Calculated properties

We ran HSE06 on r²SCAN geometries on germanium (space group Fd-3m) substitutionally doped with aluminum to 8.1×10²⁰ atoms/cm³ (1.85 atomic percent) (periodic array of neutral dopants, at the undoped r2SCAN lattice, no spin-orbit coupling, conduction band edge taken at L) (remark: this method missed its lab check) and found that its rise of the absorption edge (undoped host with as many holes in rigid bands) is 0.669 eV, its optical effective mass (undoped host with as many holes in rigid bands) is 0.296 m_e and its unscreened plasma energy (undoped host with as many holes in rigid bands) is 1.94 eV.
When a surface O atom (bonded to 2 Ga, and to Ti of the adsorbate; 0.2 Å below the adsorbate-free surface's top heavy atom) beside intact adsorbed Ti(NMe2)4 on clean amorphous InGaZnO₄ surface (coverage 0.86 per nm²) is calculated with r²SCAN on r²SCAN+rVV10 geometries (remark: one small patch, and a learned potential made the glass; at best metastable, as a reacted form is lower), the Bader charge of O (ground state) is -1.27 e and the Bader charge of O (with the core hole, counting its charge) is -0.79 e.
When the step along [001] on the (110) surface of MoSi2 (C11b structure, unreconstructed, one layer high, from the vicinal (210) surface with terraces 6.8 Å wide, mean over the Si atoms with 8 neighbours within 3.13 Å) is calculated with PBEsol, the outward displacement from the bulk site (normal to the vicinal surface) is -0.04 Å and the mean change in its bond lengths from the bulk is -0.7 %.
We ran r²SCAN-D4//ωB97X-D3(BJ) on the gas-phase dissociation CuCl(thf) → Cu(thf) + Cl (thf: tetrahydrofuran) (remark: not checked against measurements) and found that its bond dissociation energy at 0 K is 4.93 eV.
When an O atom (bonded to 3 Ga; 3.01 Å from the defect) at an O vacancy (charge +2; the missing O was bonded to 3 Ga; nearest metals Ga at 2.4 Å, Ga at 2.4 Å, Ga at 3.0 Å, Ga at 3.2 Å and Ga at 3.5 Å) in amorphous-phase Ga₂O₃ is calculated with HSE06 on r²SCAN geometries (remark: such values missed their lab check; a learned potential made the glass; includes a lasting rearrangement of the glass), the quadrupole coupling C_Q of ¹⁷O is 5.13 MHz.
We ran r²SCAN on HSE06 geometries on Fe on Zr's site in monoclinic ZrO2 (P21/c) (charge 0, spin 2, about C1 symmetry, nucleus: Zr with 7 O at 2.04 to 2.27 Å, 3.15 Å from the atom with the most spin) (remark: not checked against measurements; the ground state is unsure) and found that its quadrupole coupling eQVzz/h of ⁹¹Zr is -21.8 MHz.
We ran ωB97M-V//ωB97X-D3(BJ) on gaseous C8H10 (SMILES CC(C)C1=CC=C[C]1) (remark: not checked against measurements) and found that its adiabatic electron affinity is 1.69 eV.
When gaseous AlMe2Cl (name: chlorodimethylaluminium (DMAC)) is calculated with B2GP-PLYP-D3(BJ)//ωB97X-D3(BJ) (remark: not checked against measurements), the adiabatic electron affinity is 0.29 eV and the anion vertical detachment energy is 1.22 eV.
We ran DD-r²SCAN + one-dimensional multiphonon theory with HSE06 coupling on Te on Si's site in diamond cubic Si (Fd-3m) (net spin 1 μB at charge +1 and 0 μB at charge 0) (remark: from an extrapolated curve; other routes probably dominate; such values missed their lab check badly, and real capture can be far faster) and found that its direct multiphonon capture cross-section at 300 K (electron capture at charge +1) is 4.9e-16 cm².
When N on O's site in amorphous In-Ga-Zn oxide (In:Ga:Zn = 3:2:1) (charge +1, as N bonded to an O, with O bonded to In at 2.26 Å, In at 2.38 Å, and N bonded to Ga at 1.93 Å, Ga at 1.98 Å, In at 2.26 Å) is calculated with r2SCAN (remark: a learned potential made the glass), the O-N bond length is 1.500 Å, the highest harmonic wavenumber of the defect's atoms, with the host held is 799 cm-1, the Bader charge of that O is -0.86 e and the Bader charge of that N is -0.90 e.
We ran HSE06 on a Si dangling bond (backed by two Ge and one Si) with As in place of the Si near the interface of HfO2/SiO2 on Si0.75Ge0.25(001) strained to Si (0.6 Å into the Si0.75Ge0.25 from interface 4, the lower (001) face of Si0.75Ge0.25 against SiO2) (remark: one site in one model) and found that its net spin moment (charge state 0) is 0.00 μB, its length of the As atom's shortest bond, to Si (charge state 0) is 2.44 Å and its intrinsic atomic orbital (IAO) charge of the As atom (charge state 0) is -0.16 e.
We ran rev-vdW-DF2 on a single W atom adsorbed on the H-passivated Ge(100)-2×1 surface with one H per dimer atom (including any reaction with the surface) (remark: the same calculation in r2SCAN+rVV10 missed its lab check; it reacts with the surface, and a lower structure may well be missing) and found that its binding energy against the free atom (positive if bound) is 5.25 eV.
When a C atom (bonded to 2 H, C and Ga; C-C 1.53 Å, C-Ga 1.98 Å) of intact adsorbed GaEt3 on HfO₂(1̄11) (monoclinic, clean surface) (coverage 0.76 per nm²) is calculated with PBEsol ΔSCF on r²SCAN+rVV10 geometries (remark: its lab check passed, but had no case like this), the core-level C 1s binding energy (from the vacuum level of the adsorbate-free surface, calibrated to one measured line) is 288.46 eV.
We ran ωB97M-V//ωB97X-D3(BJ) on gaseous Sn(NEtMe)3 (name: tris(ethylmethylamido)tin) (remark: not checked against measurements) and found that its vertical ionization energy is 6.67 eV, its vertical electron affinity is 1.50 eV, its adiabatic electron affinity is 2.35 eV and its anion vertical detachment energy is 2.76 eV.
When CHCHC* dissociation to CCHC* + H* at the (111) surface of rhodium is calculated with harmonic transition-state theory on optB88-vdW//rev-vdW-DF2 (remark: the same calculation in rev-vdW-DF2 missed its lab check on barriers), the log10 of the forward rate constant in s⁻¹ (200 °C) is 5.5, the log10 of the forward rate constant in s⁻¹ (300 °C) is 6.8, the log10 of the forward rate constant in s⁻¹ (400 °C) is 7.8 and the log10 of the backward rate constant in s⁻¹ (300 °C, per site at unit coverages) is 8.6.
We ran rev-vdW-DF2 on CH₃C(C)CH₃ adsorbed on the Ni(111) surface and found that its net Bader charge on the adsorbate is -0.34 e, its work function change on adsorption (one adsorbate per 0.85 nm²) is -0.80 eV and its highest harmonic wavenumber of the adsorbate is 2994 cm-1.
When a surface Al atom (bonded to 6 Ru and 2 Al, and to O of the adsorbate; 0.1 Å above the adsorbate-free surface's top heavy atom) beside intact adsorbed HCOOH on bare, unpassivated (110) RuAl (coverage 1.00 per nm²) is calculated with PBEsol ΔSCF on r²SCAN+rVV10 geometries (remark: its lab check passed, but had no case like this; its calibration, in a metal, may not carry over; at best metastable, as a reacted form is lower), the core-level Al 2p3/2 binding energy (from the Fermi level, calibrated to one measured line) is 72.32 eV.
When the reaction O-H* + HfI4 → O-HfI3* + HI at a full inhibitor layer of butylphosphonic acid (bound by BuPO3H2 + OH* → PC4H10O3* + H2O; 3.4 per nm²) on amorphous SiO₂ with 4.1 OH per 100 Å² of surface (1.45 nm² cell, gas at 10 Pa) is calculated with transition-state theory on optB88-vdW//r²SCAN+rVV10 (remark: not checked against measurements; an unconfirmed saddle; one patch of a glass that a learned potential made; the slab has a lower form; with estimated vibrations), the log10 of the rate constant of the reaction from the adsorbed state in s⁻¹ (250 °C) is -12.4.
When Ti(CH3NCH2)(N(CH3)2)2Cp adsorbed on Si-terminated C54-TiSi2(111) is calculated with optB88-vdW//rev-vdW-DF2 (remark: the same calculation in rev-vdW-DF2 missed its lab check), the formation energy (against Ti(s), CH4(g), NH3(g) and H2(g)) is 8.09 eV.
When Nb on Mo's site beside an adatom of H in free-standing monolayer 2H-MoSe2 is calculated with rev-vdW-DF2 (remark: the same atoms are lower as another defect; not checked against measurements), the formation energy when neutral (from bcc Nb, H2 gas and bcc Mo) is 0.10 eV.
We ran LAK on r²SCAN geometries on an O atom (bonded to 1 In, 1 Ga and 2 Zn; to 2 In and 2 Zn without the defect; 2.76 Å from the defect) at an O vacancy holding one H (charge -1; as H on metal; the missing O was bonded to 1 In and 2 Zn; nearest metals Zn at 1.9 Å, Zn at 2.2 Å, In at 2.4 Å, In at 2.8 Å and Zn at 3.1 Å) in amorphous In-Ga-Zn-O (In:Ga:Zn = 2:1:3) (remark: such values missed their lab check; a learned potential made the glass; it may ionize in a larger cell; metals trap two of the electrons, and in HSE06 such forms are almost never as stable as charge +1) and found that its quadrupole coupling C_Q of ¹⁷O is -2.29 MHz.
We ran optB88-vdW//r²SCAN+rVV10 on the reaction [C2H3O2]* + Hf(NMe2)4 → NMe2* + [C2H3O2]Hf(NMe2)3* (Hf(NMe2)4 = tetrakis(dimethylamido)hafnium) at a full inhibitor layer of acetic acid (bound by AcOH → C2H3O2* + ½ H2; 5.6 per nm²), less one molecule per cell, on bare TiN(100) (1.78 nm² cell) (remark: not checked against measurements) and found that its transition-state energy (relative to the separated reactants) is -0.31 eV and its reaction energy (from the separated reactants to the adsorbed products) is -0.56 eV.
When an N atom (bonded to H and 2 C, and to Al of the surface) of intact adsorbed HNEt2 on a-Al₂O₃ functionalized with OH at 7.2 groups/nm² (coverage 0.90 per nm²) is calculated with HSE06 ΔSCF on r²SCAN+rVV10 geometries (remark: not checked against measurements; one small patch, and a learned potential made the glass; the surface is metastable, as it has a lower form), the core-level N 1s binding-energy shift (relative to N bonded to H and 2 C in gaseous HNEt2) is 1.27 eV.
We ran transition-state theory on rev-vdW-DF2//r²SCAN+rVV10 on the reaction HfCp(NMe2)3 → Hf(C5H5)(NMe2)2* + NMe2* (HfCp(NMe2)3 = (cyclopentadienyl)tris(dimethylamido)hafnium) at a full inhibitor layer of diethyl sulfide (bound by Et2S → C4H9S* + ½ H2; 2.7 per nm²), less one molecule per cell, on bare copper(111) (1.48 nm² cell, gas at 10 Pa) (remark: not checked against measurements; an unconfirmed saddle; the inhibitors move aside, over an unknown barrier; the product can fall back, so it assumes a further step that takes 1 s; with estimated vibrations) and found that its log10 of the net rate per site in s⁻¹, ignoring competing reactions (150 °C) is -24.4, its log10 of the net rate per site in s⁻¹, ignoring competing reactions (250 °C) is -23.1 and its log10 of the net rate per site in s⁻¹, ignoring competing reactions (350 °C) is -22.1.